Simulation summary

r2SCAN+rVV10 predicts that P-6c2 BaTiSi3O9(0001) on Pm-3m CsAu(110) has an interface separation energy of 0.32 J/m^2.
r2SCAN+rVV10 gives NiS(10-11) [R3m] on a MnTiO3(01-12) [R-3] substrate (remark: this method failed a lab check: work of separation) an interface separation energy of 0.73 J/m^2.
r2SCAN+rVV10 predicts that Pb2ZrTiO6(100) [I4mm] [perovskite (110)] on a Ge3N4(10-10) [P31c] substrate has an interface separation energy of 1.86 J/m^2 and an interfacial dipole shift of -2.10 eV.
r2SCAN+rVV10 predicts that Cu2O(110) [Pn-3m] on a Cu2CdSiTe4(110) [I-42m] substrate has an interface separation energy of 0.78 J/m^2 and an interfacial dipole shift of -0.07 eV.
r2SCAN+rVV10 gives Ge(100) [Fd-3m] on a MgSiAs2(001) [I-42d] substrate, coincidence cell 2 an interface separation work (W_sep) of 1.25 J/m^2 and a potential step due to the interface dipole of 0.57 eV.
r2SCAN+rVV10 predicts that MgGeP2(101) [I-42d] on a CuAlSe2(101) [I-42d] substrate, coincidence cell 2 has an interface separation work (W_sep) of 0.87 J/m^2 and a potential step due to the interface dipole of -0.57 eV.
r2SCAN+rVV10 predicts that P-43m Cu3VSe4(110) on P-4m2 Ga2AsP(112) [zincblende (110)] has an interface separation energy of 0.76 J/m^2 and an interfacial dipole shift of 1.28 eV.
r2SCAN+rVV10 predicts that KNbO3(100) [Amm2] on an Ag2ZnSnS4(001) [I-42m] substrate has an interface separation energy of 0.52 J/m^2 and an interfacial dipole shift of -2.22 eV.
r2SCAN+rVV10 predicts that Pd2Si(10-10) [P-62m] on a TaS3(10-2) [P2_1/m] substrate has an interface separation energy of 1.11 J/m^2, a minimum interfacial distance of 2.17 angstrom and a CPD of -0.02 eV.
r2SCAN+rVV10 gives Pna21 CdP2(010) on I23 Bi12SiO20(100) an interface separation energy of 0.74 J/m^2.
r2SCAN+rVV10 gives TaRu(101) [P4/mmm] on a Pd2Ge(10-10) [P-62m] substrate an interface separation energy of 3.58 J/m^2, a minimum interfacial distance of 2.50 angstrom and a CPD of -0.07 eV.
r2SCAN+rVV10 gives I-42d ZnSiAs2(110) on I-4 BPO4(100) an interface separation energy of 0.17 J/m^2, a minimum interfacial distance of 3.03 angstrom and an interfacial dipole shift of 0.09 eV.
r2SCAN+rVV10 gives HgCdTe2(001) [P-4m2] [zincblende (100)] on a ZnSnSb2(100) [I-42d] substrate an interface separation energy of 0.91 J/m^2 and a minimum interfacial distance of 2.64 angstrom.
r2SCAN+rVV10 predicts that ZnGa2O4(100) [Fd-3m] on an AgCl(100) [Fm-3m] substrate has an interface separation energy of 0.82 J/m^2 and an interfacial dipole shift of -0.39 eV.
r2SCAN+rVV10 gives NbP(001) [I4_1md] on a SrTiO3(110) [Pm-3m] substrate (remark: this method failed a lab check: work of separation) an interface separation energy of 1.06 J/m^2.
r2SCAN+rVV10 predicts that Pm-3m Ti3InN(100) on Pm-3m KMgH3(100) (remark: this method failed a lab check: work of separation) has an interface separation energy of 2.16 J/m^2.